Simulation summary

ordered NbSSe0.5Te0.5 (P3m1, trigonal) was studied in rev-vdW-DF2, where its volume per atom equals 21.7 Å³ per atom.